Simulation summary

When antiperovskite Sr$_3$SnO (space group Pm-3m) is calculated with r2SCAN, the energy of formation is -1.70 eV per atom.
We ran HSE06 on ordered In$_{0.5}$Ga$_{0.5}$As$_{0.5}$P$_{0.5}$ (space group I2$_1$2$_1$2$_1$) and found that its calculated least direct gap is 1.41 eV.
We ran r²SCAN, with independent particles on Ca$_3$ZnSi$_2$ (space group Pnma) and found that its film's extinction coefficient k at 248 nm is 1.97 and its film's refractive index n at 248 nm is 1.60.
When ZnSc2S4 (space group Fd-3m) is calculated with Boltzmann equation in r²SCAN, the share of the lattice thermal conductivity that is tunnelling between modes at 300 K by the Boltzmann equation in r2SCAN is 3.73 %, the ratio of the best direction's lattice thermal conductivity to the worst's at 300 K by the Boltzmann equation in r2SCAN is 1.00, the lattice thermal conductivity in its worst direction at 300 K by the Boltzmann equation in r2SCAN is 9.07 W/(m K), the mean width of the phonons, as a share of their frequency, at 300 K by the Boltzmann equation in r2SCAN is 1.53 % and the mean lattice thermal conductivity in r2SCAN at 300 K is 9.1 W/(m K).
When Li$_5$Ni$_3$N$_3$ (space group P-62m) is calculated with r2SCAN, the phonon-limited resistivity at 300 K along the best direction in r2SCAN, with any correction for spin-orbit coupling is 0.96 μΩ cm.
When La$_3$SbSe$_2$ (space group C2/m) is calculated with r2SCAN, the volume is 30.7 Å³ per atom.
When Ag2SnTe2S (space group Cmc21) is calculated with G₀W₀@r²SCAN, the complexity factor of the electrons by G0W0 is 1.1, the electron mass by G0W0, in the lightest direction is 0.07 mₑ, the electron mass by G0W0, in the heaviest direction is 0.22 mₑ, the assured complexity factor of the electrons by G0W0 is 1.1 and the assured density-of-states mass of the electrons by G0W0 is 0.12 mₑ.
When a Ti$_5$VFe$_4$(11-20) slab (space group R-3m) is calculated with r2SCAN, the surface energy is 2.43 J/m².
When Ir$_2$ZrSi (space group Pnma) is calculated with r2SCAN, the resistivity at 300 K of a square wire 8 nm wide in r2SCAN is 87.3 μΩ cm.
We ran HSE06 on Nd$_2$O$_2$(O$_2$) (space group C2/m) (remark: 4f levels left out) and found that its calculated band gap is 5.31 eV.
When Ag$_5$In$_2$Cl$_{12}$ (space group C2/m) is calculated with HSEsol, the net moment is 0.03 μB per atom.
When Ta$_2$Sn (space group I4/mmm) is calculated with vdW-DF3-opt2, the density is 14.07 g/cm³, the energy above competing phases is 30 meV/atom and the states at Fermi level is 0.43 per eV per atom.